DFT results

the gas-phase reaction HfI4 + Si(OH)(CH3)(OSiH3)2 → Hf(OSi(CH3)(OSiH3)2)I3 + HI, second reactant: a molecular model of a silanol beside a methyl; surface modeled: a low-k organosilicate
functional: PBE0-D3(BJ)//ωB97X-D3(BJ)
remark: not checked against measurements; another of the model's groups binds in the highest saddle, which may lie too low
enthalpy of activation at 298 K (singlet pathway, from separated reactants): -23.7 kJ mol⁻¹

missing O atom with N added, near the boundary of amorphous HfO2 on amorphous InGa3Zn2O8, depth in a-InGa3Zn2O8 = 0.7 Å, relative to interface 1
functional: hybrid DFT (HSE06)
remark: one site in one model; shallow levels aren't counted; includes a wider rearrangement of the stack; a more oxidized form may be more stable
preferred charge state for a Fermi level at the valence band top of amorphous InGa3Zn2O8: 5 e

m-hafnium(IV) oxide, fluorine–niobium defect pair (F_O–Nb_Hf), charge -1, spin 1/2, on the O site with 3 Hf at a mean 2.08 Å, about C1 symmetry, nucleus: Nb with 6 O at 2.10 to 2.28 Å and 1 F at 2.24 Å, part of the defect and with the most spin
functional: DD-PBE0 on HSE06 geometries
remark: transition-metal guests' couplings missed their lab check; this charge is never the stable one; the orbital term is left out, and may be large
dipolar ⁹³Nb hyperfine coupling T (A∥ = A_iso + 2T): -73.3 MHz

non-crystalline Ga-Zn oxide of metal composition Ga:Zn = 1:1, O atom (bonded to 1 Ga and 2 Zn at 1.83 to 1.92 Å), sample 7, generated by quenching, no defect introduced
functional: DFT (r2SCAN)
remark: such values missed their lab check; a learned potential made the glass
nuclear quadrupole coupling constant C_Q of ¹⁷O: 5.18 MHz
asymmetry parameter η of the electric field gradient tensor: 0.24

amorphous InGaZnO4 (cooled at 3 K/ps), In atom (with a share of the trapped electrons; neighbours O at 2.17, 2.19, 2.23, 2.38 and 2.50 Å; nearest metal In at 2.86 Å; 1.93 Å from the defect) at an O vacancy holding one H (charge -1; as H on metal; the missing O was bonded to 2 In and 1 Zn; nearest metals In at 1.8 Å, In at 1.9 Å, Zn at 2.2 Å, Ga at 3.3 Å and Zn at 3.5 Å)
functional: LAK ΔSCF on r2SCAN geometries
remark: not checked against measurements; a learned potential made the glass; it may ionize in a larger cell; metals trap two of the electrons, and in HSE06 such forms are almost never as stable as charge +1; without the cell's charged background, about 0.2 eV higher per unit of positive charge
EB(In 3d) − ⟨EB(In 3d, defect-free film)⟩: -0.57 eV

zinc blende Si0.5Ge0.5 (F-43m, #216), palladium-for-silicon substitution, an ordered alloy, charge -1, spin 1/2, about C1 symmetry, nucleus: Ge with 3 Si at 2.36 to 2.40 Å and 1 Pd at 2.39 Å, 2.39 Å from the atom with the most spin
functional: PBEsol on HSE06 geometries
remark: not the lowest state that a search found; the ground state is unsure; sensitive to the k-mesh
spin-up minus spin-down electron count in the atom's Voronoi cell: 0.059 electrons

N2H4* → 2 NH2* on CH2CHCH2-precovered Ir(111) (2.9 CH2CHCH2/nm²), 1.03 nm² surface supercell
functional: optB88-vdW//rev-vdW-DF2
remark: the same calculation in rev-vdW-DF2 missed its lab check on clean surfaces' barriers; the layer rearranges into a higher form than its reference, and a lower one may exist; any barrier to entering the layer is left out
apparent activation barrier, referenced to the gas-phase reactant: -0.84 eV

Ni2Al3 (P-3m1), free-standing 1 nm thick (11-20) film, 5 atomic layers, 300 K, current along [1-100]
functional: PBEsol on rescaled r2SCAN geometries
remark: not checked against measurements
width-normalized ballistic conductance at ΔEF = -0.2 eV: 8.71 G₀/nm
width-normalized ballistic conductance at ΔEF = -0.1 eV: 8.36 G₀/nm
width-normalized ballistic conductance at ΔEF = +0.1 eV: 6.78 G₀/nm
width-normalized ballistic conductance at ΔEF = +0.2 eV: 7.07 G₀/nm

clean W(110), one impact of a neutral 50 eV Ar atom, incidence angle 30° from the surface normal, impact parameters 1.73 and 0.96 Å to two top-layer W atoms, slab at 0 K, depth measured from the topmost host atom, positive inward
functional: r2SCAN molecular dynamics
remark: one trajectory, not a mean
instantaneous projectile kinetic energy (t = 26.8 fs): 24.09 eV
instantaneous projectile kinetic energy (t = 29.2 fs): 12.52 eV
instantaneous projectile kinetic energy (t = 43 fs): 15.71 eV
instantaneous projectile kinetic energy (t = 57.1 fs): 19.19 eV
instantaneous projectile kinetic energy (t = 77 fs): 20.31 eV
instantaneous projectile kinetic energy (t = 90.1 fs): 20.30 eV

boron interstitial in amorphous Ta50C25N25, inserted into the largest voids, then relaxed, average over sites
functional: DFT (r2SCAN)
remark: a learned potential made the glass
Bader charge of B at the saddle point of the lowest-barrier hop: 0.10 e
Bader atomic volume of B at the saddle point of the lowest-barrier jump: 8.4 Å³
magnetic moment of B at the saddle point of the jump with the lowest migration barrier: 0 μB
shortest interatomic distance to B at the saddle point of the minimum-barrier jump: 1.53 Å

In-Ga-Zn oxide (amorphous, 1:2:1 metal atomic ratio), Ga atom (bonded to 4 O; 3.84 Å from the defect) at an O vacancy (charge 0; the missing O was bonded to 1 In and 2 Ga; nearest metals Ga at 1.5 Å, Ga at 1.8 Å, In at 2.9 Å, In at 2.9 Å and Zn at 3.2 Å)
functional: HSE06 on r2SCAN geometries
remark: such values missed their lab check; a learned potential made the glass
⁷¹Ga C_Q: 31.6 MHz

non-crystalline In-Ga oxide of metal composition In:Ga = 1:2, O atom (neighbours Ga at 1.78 Å (which has 4 O), Ga at 1.79 Å (4 O); 3.12 Å from the defect) at an O vacancy (charge +2; the missing O was bonded to 2 In and 1 Ga; nearest metals In at 2.2 Å, In at 2.3 Å, Ga at 2.8 Å, Ga at 3.3 Å and Ga at 3.5 Å), convolved with a 1 eV broadening function, energies calibrated on the observed peak of ZnO
functional: r2SCAN with a full core hole
remark: not checked against measurements; a learned potential made the glass; includes a lasting rearrangement of the glass
O K-edge XAS peak cross-section (1st of 3 peaks): 1.19 Mb
maximum cross-section σ_max of O K-edge absorption peak 2 of 3: 0.80 Mb
absolute height of the 3rd of 3 oxygen K-edge absorption peaks: 0.47 Mb

single SiTe sheet adopting the SnS crystal structure, high-symmetry nonpolar form, at the FE lattice parameters
functional: HSE06 on r2SCAN+rVV10 geometries
remark: not checked against measurements
energy referenced to the polar state: 197.15 meV per 4-atom cell

AlClF2 on the Al-terminated (100) surface of NiAl
functional: rev-vdW-DF2
remark: this method missed its lab check on binding energies
harmonic-oscillator adsorption free energy at 10 Pa, 200 °C: -1.42 eV
harmonic-oscillator adsorption free energy at 10 Pa, 300 °C: -1.16 eV
harmonic-oscillator adsorption free energy at 10 Pa, 400 °C: -0.90 eV

zinc blende ZnS, tin-for-zinc substitution, charge state 0
functional: DFT (r2SCAN)
remark: such values missed their lab check, which had only other elements
mean S 2p BE shift vs. defect-free bulk in the initial-state approximation (3 atoms 2.7 Å from the defect centre, lower-valued of 2 groups at this distance): -0.39 eV
initial-state S 2p core-level binding energy shift relative to the pristine crystal for an atom 2.7 Å from the defect center (higher value of 2 inequivalent site types at that distance): 0.11 eV
initial-state contribution to the Zn 2p XPS binding-energy shift from the pristine crystal, averaged over 3 atoms 3.6 Å from the defect centre: 0.03 eV
initial-state contribution to the Zn 2p XPS binding-energy shift from the pristine crystal, averaged over 6 atoms 4.0 Å from the defect centre: 0.00 eV
initial-state contribution to the Zn 2p XPS binding-energy shift from the pristine crystal, averaged over 3 atoms 4.1 Å from the defect centre: 0.06 eV
initial-state contribution to the S 2p XPS binding-energy shift from the pristine crystal, averaged over 3 atoms 4.1 Å from the defect centre: 0.07 eV

Si2CN4 (Aea2), Fe on C's site
functional: DD-RSH-CAM
remark: less sure for a partly filled d or f shell; the carriers may be the host's own; a charge may not be stable; this method missed its lab check
E(-/3-) - E_VBM: 5.58 eV
E_CBM - E(-/3-): 1.88 eV
E(3-/4-) - E_VBM: 6.74 eV
E_CBM - E(3-/4-): 0.72 eV